Calculated properties

crystal  symmetry  theory  remark  ΔEf [eV atom⁻¹]  experiment
C1 W1 Zr1  No. 132  r²SCAN+rVV10  doubtful: it includes the strain energy of another functional's geometry  0.07  -
AlBNP  P-6m2  PBE+D3  -  -0.51  -
As3 Cd6 P1  No. 166  PBE  -  0.08  -
Hf1 N4 Nb3  No. 221  SevenNet-l3i5 (machine-learned potential)  -  -1.15  -
Al1 In1 Sb2  No. 115  PET-OMat-S+D3(BJ) (machine-learned potential)  -  -0.03  -
O6 Pb2 Ti1 Zr1  No. 123  PBE  -  -2.37  -
Pt1 S4 Ta1  No. 10  optB88-vdW  -  -0.81  -
Al3 As5 In2  No. 160  LDA  -  -0.34  -
Ga1 Sb1  No. 123  PET-MAD-S 1.6 (machine-learned potential)  doubtful: it relaxed to a cell whose proportions differ from the given one's by over 8%  0.26  Ga1 Sb1 (F-43m): formation enthalpy -41.8 kJ/mol (298 K)
As2Sb2Se3Te3  Cm  r²SCAN+rVV10  doubtful: it includes the strain energy of another functional's geometry  -0.09  -
Al1 C1 Nb1 W1  No. 164  PET-OMat-S (machine-learned potential)  -  -0.27  -
Nb1 Si8 Ta1 Ti2  No. 8  PET-MAD-S 1.6 (machine-learned potential)  -  -0.48  -
C3 Ge3 Pb1 Si5  No. 156  PBE  -  0.49  -
Ge2Au2Te5  P-3m1  PBE  doubtful: it includes the strain energy of another functional's geometry  -0.05  -
In6 S3 Se2 Te1  No. 8  LDA  doubtful: it includes the strain energy of another functional's geometry  -0.54  -
Hf2 Mo1 N3  No. 71  vdW-DF-cx  doubtful: it includes the strain energy of another functional's geometry  -1.49  -